First-principles data

Mo3Hf2Ta3C8 (P2/m, monoclinic); DFT-HSE06; theoretical E_g: 0.00 eV
BaPtGe (P213, cubic), (001) plane strained biaxially by -3%; DFT-PBEsol; theoretical E_g: 0.00 eV
MgSn2O3 (P4mm, tetragonal); HSE06+D3(BJ); theoretical E_g: 1.86 eV
Ta4HfW5 (P4/mmm); r2SCAN+rVV10; theoretical E_g: 0.00 eV
Sc4CGa2 (I4/mmm), on the lattice of Y4CGa2; AM05; theoretical E_g: 0.00 eV
ScNi4In (F-43m, cubic); DFT-HSE06; theoretical E_g: 0.00 eV
HfZrTaS6 (R3, rhombohedral); HSE06+D3(BJ); theoretical E_g: 0.00 eV
Zr2PtNiSi4 (Pm, monoclinic), (100) plane strained biaxially by -1.5%; DFT-r2SCAN; theoretical E_g: 0.00 eV
Mn2Zr2CSn2 (I4/mmm, tetragonal), with the lattice vectors of Mn2Zr2CGe2; DFT-r2SCAN; theoretical E_g: 0.00 eV
BeSiSb2 (Fdd2, orthorhombic); r2SCANh; theoretical E_g: 1.04 eV
Mg6SeS2Te3 (P31m, trigonal), (0001) plane strained biaxially by +1%; DFT-HSE06; theoretical E_g: 2.49 eV
LuS2 (P21/c, monoclinic); DFT-HSE06; theoretical E_g: 0.95 eV